r²SCAN+rVV10 predicts that K on Ge's site in cristobalite-like GeSe2 [I-42d] (remark: this charge state isn't settled) has a r_min(K–Se), charge state q = +3 of 3.12 angstrom, a K off-site displacement, q = +3 of 2.25 angstrom, a r_min(K–Se), charge state q = +2 of 3.09 angstrom, a K off-site displacement, q = +2 of 2.28 angstrom, a r_min(K–Se), charge state q = +1 of 3.06 angstrom and a K off-site displacement, q = +1 of 2.57 angstrom.